{"compound": "KScV3O5", "space_group": "Pm", "method": "HSE06", "calculated E_gap [eV]": 2.34}
{"compound": "Mg2CoH5", "space_group": "C2/m", "method": "r2SCAN", "calculated E_gap [eV]": 0.21, "experimental value": "Mg2CoH5 (P4/nmm): band gap = 2.0 eV (empty Mg p-states to valence band edge, X-ray absorption and emission)"}